Computed values

According to r2SCAN+rVV10, a-HfO2, initial OH density 6.7 nm⁻², OH → F exchange 0.8 nm⁻² (periodic surface cell, 1.20 nm² in area) (remark: one patch of a glass that a learned potential made) has a highest occupied level of the slab (relative to vacuum) of -5.97 eV and a lowest unoccupied level of the slab (relative to vacuum) of -1.68 eV.

At the r2SCAN+rVV10 level, a full inhibitor layer of 3-hexyne (bound by hexyne + H* → C6H11*) on hydroxylated monoclinic ZrO2(-111), with 4.5 bridging OH per nm² (1.33 nm² cell, 3.0 molecules per nm²) (remark: sensitive to the site; this layer may not form) shows a highest occupied level of the slab (relative to vacuum) of -4.81 eV and a lowest unoccupied level of the slab (relative to vacuum) of -1.77 eV.

At the r2SCAN+rVV10 level, the etch step H2O2(g) → H2O (near the surface, with no covalent bond to it) + O (on a further Si and a further H), with the surface's Si-H parted (the first reaction of H2O2 near the Si-Si back bond of (*Si)Si(OH)3; once the site has reacted with 2 H2O) on slab of Si(111) whose top-layer atoms are each capped with one H (simulation box with 1.15 nm² in-plane area) (remark: its k-points omit Γ, so the gap may be too wide) shows a highest occupied level of the slab (before the step, relative to vacuum) of -4.87 eV and a lowest unoccupied level of the slab (before the step, relative to vacuum) of -3.36 eV.

According to r2SCAN+rVV10, a full inhibitor layer of bis(dimethylamino)dimethylsilane (bound by SiMe2(NMe2)2 + H* → SiC4H12N* + C2H7N) on amorphous Ta2O5 film surface with an areal OH density of 4.7/nm² (inhibitor coverage 3.1 nm⁻² (molecules), 1.27 nm² cell) (remark: one patch of a glass that a learned potential made; the slab has a lower form) has a highest occupied level of the slab (relative to vacuum) of -4.62 eV and a lowest unoccupied level of the slab (relative to vacuum) of -2.38 eV.

At the r2SCAN+rVV10 level, the reaction N-AlMe2* + NH2 → N-AlMe(CH2)* + NH3 (hydrogen abstraction by a radical; following N-H* + AlMe3 → N-AlMe2* + CH4; the grafted Al is bonded to one N and one NH2 of the surface) on AlN (10-10) facet with one Al–NH2 bond per top Al and one N–H bond per top N (simulation box cross-sectional area: 0.93 nm2) shows a highest occupied level of the slab (before the step, relative to vacuum) of -5.53 eV, a lowest unoccupied level of the slab (before the step, relative to vacuum) of -1.35 eV and a change in the cell's outward dipole (at the transition state, from the surface before the step) of 0.10 e Å.

According to r2SCAN+rVV10, the reaction O-H* + SiH3Me → O-SiH2Me* + H2 (first ligand exchange) on a-SiO2 surface with an areal OH density of 4.1 × 10¹⁴ cm⁻² (simulation box cross-sectional area: 1.45 nm2) (remark: one patch of a glass that a learned potential made) has a highest occupied level of the slab (after the step, with any gaseous product gone, relative to vacuum) of -7.99 eV, a lowest unoccupied level of the slab (after the step, with any gaseous product gone, relative to vacuum) of -1.79 eV and a change in the cell's outward dipole (after the step, with any gaseous product gone, from the surface before the step) of 0.10 e Å.

According to r2SCAN+rVV10, the etch step (*N)2(*NH)Si(SH) + HF(g) + H2O(g) → (*N)2(*NH)SiF + H2O(g) + H2S(g) (HF replacing SH, with H2O as the proton's relay) on (0001) surface of β-Si3N4 terminated by NH2 (6.0 nm⁻²) and NH (6.0 nm⁻²) (simulation box with 1.50 nm² in-plane area) has a highest occupied level of the slab (before the step, relative to vacuum) of -4.55 eV, a lowest unoccupied level of the slab (before the step, relative to vacuum) of -0.64 eV and a change in the cell's outward dipole (at the transition state, from the surface before the step) of 0.08 e Å.

At the HSE06-D3(BJ)//r2SCAN+rVV10 level, bare CuO(111) (1.39 nm² cell) (remark: a lower magnetic state may exist; r2SCAN+rVV10 distorts this crystal's cell) shows a highest occupied level of the slab (relative to vacuum) of -6.24 eV and a lowest unoccupied level of the slab (relative to vacuum) of -4.11 eV.

At the r2SCAN+rVV10 level, the reaction InCH3(g) → InCH3* (adsorption of a growth species) on clean Si(001)-2×1, with its top layer of Ge (simulation box cross-sectional area: 2.36 nm2) (remark: its k-points omit Γ, so the gap may be too wide) shows a highest occupied level of the slab (before adsorption, relative to vacuum) of -5.35 eV, a lowest unoccupied level of the slab (before adsorption, relative to vacuum) of -4.47 eV, a highest occupied level of the slab (with the molecule adsorbed, relative to vacuum) of -5.07 eV and a lowest unoccupied level of the slab (with the molecule adsorbed, relative to vacuum) of -4.22 eV.

At the HSE06-D3(BJ)//r2SCAN+rVV10 level, α-AlF3(01-12) at its fivefold site (1.92 nm² cell) shows a highest occupied level of the slab (relative to vacuum) of -11.37 eV and a lowest unoccupied level of the slab (relative to vacuum) of -3.17 eV.

According to r2SCAN+rVV10, the etch step (*Ge)3GeH + H2O(g) + NH3(g) → (*Ge)3Ge(OH) + H2(g) + NH3(g) (H2O replacing H, with NH3 as the proton's relay) on slab of Ge(111) whose top-layer atoms are each capped with one H (simulation box with 1.25 nm² in-plane area) (remark: its k-points omit Γ, so the gap may be too wide) has a highest occupied level of the slab (before the step, relative to vacuum) of -4.69 eV, a lowest unoccupied level of the slab (before the step, relative to vacuum) of -3.20 eV and a highest occupied level of the slab (after the step, with any gaseous product gone, relative to vacuum) of -4.76 eV.

According to r2SCAN+rVV10, the reaction OH* + N2H4 → NHNH2* + H2O (surface group's replacement) on a-InGaZnO4 surface with an areal OH density of 6.9 × 10¹⁴ cm⁻² (simulation box cross-sectional area: 1.16 nm2) (remark: one patch of a glass that a learned potential made) has a highest occupied level of the slab (after the step, with any gaseous product gone, relative to vacuum) of -5.16 eV, a lowest unoccupied level of the slab (after the step, with any gaseous product gone, relative to vacuum) of -3.33 eV and a change in the cell's outward dipole (after the step, with any gaseous product gone, from the surface before the step) of 0.42 e Å.